| crystal | symmetry | system | theory | remark | result |
|---|---|---|---|---|---|
| bare amorphous InGaZnO4 substrate | - | O atom (bonded to C and Si, and to Zn of the surface) of intact adsorbed Si(OEt)4, coverage 0.86 per nm² | PBEsol ΔSCF on r2SCAN+rVV10 geometries | not checked against measurements; one small patch, and a learned potential made the glass; at best metastable, as a reacted form is lower | O 1s core-level shift relative to O bonded to C and Si in gas-phase TEOS 0.59 eV |
| w-Al0.83Sc0.17N with mutually compensating cation and nitrogen vacancies (2.08% and 2.08% of the respective sublattices) | - | stress-free, one quasi-random Al39Sc8N47 cell | r2SCAN | the same calculation in r2SCAN+rVV10 missed its lab check | ordinary component of the high-frequency dielectric tensor, E ⊥ c 4.66; electronic dielectric constant along [0001] 4.86 |
| reaction GeH(GeH3)F-GeH3 + H2O (Ge-Ge cleavage, aqueous, Ge cluster model) | - | 3 further explicit waters, in pure water, associative path | ωB97M-V/C-PCM//B3LYP-D4 | this method missed its lab check; no saddle was found, so a constrained structure stands in for it; in ωB97M-V/SMD it lies below a neighboring minimum, so is no barrier from that side | G(TS1) − G(separated reactants) for Ge–O formation at 25 °C 28.9 kJ/mol |
| gaseous Co(CO)2(NO)(OH2) | - | name: aquadicarbonyl(nitrosyl)cobalt | binary-encounter-Bethe (BEB) theory on Hartree-Fock orbitals with an ωB97M-V threshold | not checked against measurements; its ionization threshold is unsure; Hartree-Fock's electronic state may differ from DFT's; spin-contaminated | ionization rate constant Kiz for Maxwellian electrons at Te = 2 eV 3e-16 m³/s; ionization rate constant Kiz for Maxwellian electrons at Te = 3 eV 1.9e-15 m³/s; ionization rate constant Kiz for Maxwellian electrons at Te = 5 eV 1.1e-14 m³/s; ionization rate constant Kiz for Maxwellian electrons at Te = 10 eV 6.4e-14 m³/s |
| V3Zn2N (vanadium zinc nitride) | P4132, cubic | r2SCAN structure | r2SCAN + Boltzmann transport with a constant mean free path | not checked against measurements | [ρ(B) − ρ(0)]/ρ(0) (orbital, B ⊥ J, mean of three axes, Bλ = 100 T nm) 4.1 %; [ρ(B) − ρ(0)]/ρ(0) (orbital, B ⊥ J, mean of three axes, Bλ = 1000 T nm) 110 %; orbital Δρ/ρ (B ∥ I, three-axis average, Bℓ = 100 T nm) 2.4 %; orbital Δρ/ρ (B ∥ I, three-axis average, Bℓ = 1000 T nm) 39 % |
| polar orthorhombic (Pca21) Hf0.5Zr0.5O2 with Ba on 3.12% of the cation sites and compensating vacancies on 1.56% of the O sites | - | (111) film at -2% biaxial strain, one quasi-random Zr16Hf15BaO63 cell, single domain, axis 1 the long one and 3 along the polarization as counted from fluorite | PBEsol | not checked against measurements | effective piezoelectric coefficient d33,f of a clamped film along the film normal -3.93 pm/V |
| an isolated pair of neutral Ar and Ti atoms | - | lowest electronic state found, the interaction energy over the bare nuclei's repulsion | scalar-relativistic r2SCAN | not checked against measurements | screening function of the repulsive pair potential at 0.5 Å 0.0755; screening function of the repulsive pair potential at 0.6 Å 0.0545; screening function of the repulsive pair potential at 0.7 Å 0.0396 |
| pristine MgO (100) facet | - | C atom (bonded to 2 O, and to O of the surface) of intact adsorbed CO2, coverage 0.71 per nm² | HSE06 ΔSCF on r2SCAN+rVV10 geometries | less sure, as electrons probably drifted into a level that the hole pulls down | C 1s binding energy (referenced to the vacuum level of the adsorbate-free surface, calibrated to one measured line) 294.08 eV |
| surface reaction CH3(ads) + O(ads) → CH2(ads) + OH(ads) on Rh(111) | - | - | harmonic transition-state theory on RPBE//rev-vdW-DF2 | - | common logarithm of the rate constant of the forward reaction in s⁻¹ per site, at 200 °C and unit coverages -0.3; common logarithm of the rate constant of the forward reaction in s⁻¹ per site, at 300 °C and unit coverages 2.1; common logarithm of the rate constant of the forward reaction in s⁻¹ per site, at 400 °C and unit coverages 3.7; log₁₀(k_−1/s⁻¹), reverse step, per site with θ = 1 for each reacting adsorbate, T = 300 °C 3.1 |
| 4H-SiC(0001), with one H on each top Si atom, after adsorbing 4.1 HCl per nm² | - | 0.98 nm² cell | rev-vdW-DF2//r2SCAN+rVV10 | a rebuilt layer, which a real surface needn't reach; on the hexagonally stacked one of this polytype's two terraces; r2SCAN+rVV10 missed its lab check on level shifts | surface-modification-induced change in vacuum level relative to the electrostatic potential at the slab center 0.45 eV |
| 2L ZrSe2 with antiparallel AbC-AcB stacking order | - | under a vertical pressure of 4 GPa, sites lettered from the bottom, anions in capitals | rev-vdW-DF2 with spin-orbit coupling | not checked against measurements | change in average atomic-site electrostatic potential from the bottom layer to the top layer 81.9 mV |
| bare anatase TiO2(101) | - | Cl atom (bonded to Ti of the surface) of the adsorbed product of the step HfCl4 → HfCl3* + Cl*, coverage 0.86 per nm² | r2SCAN ΔSCF on r2SCAN+rVV10 geometries | its lab check passed, but had no case like this; the product may have lower forms | Cl 2p3/2 binding energy (referenced to the vacuum level of the adsorbate-free surface, calibrated to one measured line) 203.16 eV |
| a-SiO2 with a surface OH coverage of 4.1 per nm² | - | reaction O-H* + MoCl5 → O-MoCl4* + HCl at a full inhibitor layer of phenylphosphonic acid (bound by PhPO3H2 + OH* → PC6H6O3* + H2O; 3.4 per nm²), less one molecule per cell,, 1.45 nm² cell, gas at 10 Pa | transition-state theory on r2SCAN+rVV10 | not checked against measurements; from a constrained structure, not a true saddle; one patch of a glass that a learned potential made; the slab has a lower form; with estimated vibrations | log10 of the site-normalized net reaction rate in s⁻¹ at 250 °C, with competing channels neglected -8.7; log10 of the site-normalized net reaction rate in s⁻¹ at 400 °C, with competing channels neglected -4.2; log10 of the site-normalized net reaction rate in s⁻¹ at 550 °C, with competing channels neglected -3.3 |
| niobium | Im-3m, cubic | migration of the O interstitial, under 1 bar each of H2O and H2, as if the solution stayed dilute and no compound formed | r2SCAN + harmonic transition-state theory | this method missed its lab check on diffusivities; beyond the dilute limit, so only a formal value | log10 permeability in atoms/(m·s) at 100 °C 32.6; log10 permeability in atoms/(m·s) at 400 °C 27.1; log10 permeability in atoms/(m·s) at 800 °C 24.8 |
| gaseous SiH3(NEtMe)⁺ | - | doublet, cation of: (ethylmethylamino)silane | ωB97X-D3(BJ) | - | zero-point energy 3.696 eV |
| ruthenium aluminide | Pm-3m, cubic | suspended (111)-oriented film, 0.78 nm in thickness,, 9 atomic layers, both faces Al-terminated, with 6.5 N atoms/nm² adsorbed in an ordered layer on the top face, 300 K, current along [10-1] | PBEsol on rescaled r2SCAN geometries | not checked against measurements | ballistic conductance per unit width 4.68 G₀/nm; ballistic conductance per unit area 0.469 ×10¹⁵ S/m²; area-normalized ballistic conductance relative to bulk 0.342; relative conductivity σ/σ_bulk (constant-τ approximation, same τ for both) 0.156; fraction of the adsorbate-free film's ballistic conductance along the same lattice direction 0.902 |